Simulation summary

## PtSmSi in No. 109, (110) surface, 5.9 Å slab
MACE-MPA-0 (machine-learned potential) results
surface formation energy: 1.2 J m-2

## Pb4SnSe5 in C2/m, (110) surface, 8.1 Å film
DFT (PBEsol) results
surface formation energy: 0.4 J m-2

## Li₂O in No. 136, (001) surface, 10.7 Å slab
SevenNet-0 (machine-learned potential) results
surface formation energy: 1.0 J m-2

## Hf3IrAl3Si2 in P-62m, (10-10) surface, 5.7 Å film
PET-OMat-S (machine-learned potential) results
surface formation energy: 1.6 J m-2

## Tl₂S₂Te in No. 36, (110) surface, 11.9 Å slab
DFT (PBEsol) results
surface formation energy: 0.2 J m-2

## GaNiTa in No. 107, (100) surface, 11.4 Å slab
hybrid DFT (HSE06) results
remark: doubtful: it includes the strain energy of another functional's geometry
surface formation energy: 2.6 J m-2

## Bi₂Pd₅Sr in No. 71, (001) surface, 11.5 Å slab
MACE-MPA-0 (machine-learned potential) results
surface formation energy: 0.8 J m-2

## ordered Mg₀.₄Hg₀.₂Zn₀.₄Te in No. 44, (100) surface, 8.9 Å slab
PET-MAD-S 1.6 (machine-learned potential) results
surface formation energy: 0.3 J m-2

## Pt₃RuY₄ in No. 123, (110) surface, 12.1 Å slab
optPBE-vdW results
remark: doubtful: it includes the strain energy of another functional's geometry
surface formation energy: 1.3 J m-2

## HgCd₂Te₃ in No. 9, (010) surface, 6.9 Å slab
optB88-vdW results
remark: doubtful: it includes the strain energy of another functional's geometry
surface formation energy: 0.3 J m-2

## AgFrF₅ in No. 12, (100) surface, 8.9 Å slab
hybrid DFT (HSE06) results
remark: doubtful: it includes the strain energy of another functional's geometry
surface formation energy: 0.1 J m-2

## BaNiGa2 in R-3m, (10-10) surface, 6.0 Å film
WC results
remark: doubtful: it includes the strain energy of another functional's geometry
surface formation energy: 1.2 J m-2

## Ra₂TeH₂ in No. 139, (101) surface, 12.7 Å slab
hybrid DFT (HSE06) results
surface formation energy: 0.4 J m-2

## AlWTaTi in No. 216, (110) surface, 4.5 Å slab
EAM (force field) results
surface formation energy: 1.5 J m-2

## IrMnLiO₆ in No. 149, (11-20) surface, 5.0 Å slab
hybrid DFT (HSE06) results
remark: doubtful: it includes the strain energy of another functional's geometry
surface formation energy: 0.5 J m-2

## IrRhZnSn in F-43m, (110) surface, 4.4 Å film
DFT (PBEsol) results
surface formation energy: 1.5 J m-2

## VUC₂ in No. 62, (100) surface, 8.3 Å slab
CHGNet 0.3.0 (machine-learned potential) results
surface formation energy: 2.4 J m-2

## NbAuSe2 in P63/mmc, (10-10) surface, 8.9 Å film
PET-OMAD-S (machine-learned potential) results
surface formation energy: 0.8 J m-2

## PtSr₂H₆ in No. 64, (110) surface, 5.1 Å slab
DFT (PBEsol) results
surface formation energy: 0.7 J m-2

## PtCuSb in No. 216, (110) surface, 8.6 Å slab
PET-OMAD-S (machine-learned potential) results
surface formation energy: 1.0 J m-2

## Y₃Te₂Se in No. 139, (001) surface, 9.1 Å slab
DFT (r2SCAN) results
surface formation energy: 0.2 J m-2

## Ga₄CuNi₂Y in No. 166, (11-20) surface, 8.1 Å slab
DFT (PBEsol) results
surface formation energy: 1.3 J m-2

## SrLi₄As₂ in No. 166, (11-20) surface, 8.7 Å slab
PET-OMAD-S+D3(BJ) (machine-learned potential) results
surface formation energy: 1.2 J m-2

## Mg3WO6 in P21/c, (001) surface, 11.3 Å film
N12-SX results
remark: doubtful: it includes the strain energy of another functional's geometry
surface formation energy: 1.2 J m-2